Q: What does ωB97X-D3(BJ) give for gaseous PtCp2 (name: bis(cyclopentadienyl)platinum)?
A: The Hirshfeld charge of the platinum atom is 0.28 e and the Hirshfeld charge of each Cp ring is -0.14 e.